First-principles data

crystal  system  method  remark  energy relative to the most stable structure found for this film [meV per cation]
freestanding (111)-oriented cubic Fm-3m HfO2 thin film with a thickness of 5 cation layers  bare, held to its symmetry  r2SCAN+rVV10  not checked against measurements; keeps its phase only while its symmetry is held  37
t-ZrO2 (112) slab in vacuum (P42/nmc, 8 cation layers)  indexed on a 3.6 × 3.6 × 5.2 Å cell, 1×2 cell, bare  r2SCAN+rVV10  not checked against measurements; it may have no barrier to the lower form; only metastable  32